{"formula": "Ba4Co2Ag2CN", "sg": "I4/mmm", "xc": "PBEsol", "remark": "doubtful: the cell and its end members may not have kept one structure", "alloy formation enthalpy from the P4/mmm parent compounds Ba2CoAgN and Ba2CoAgC [meV/atom]": -11.81}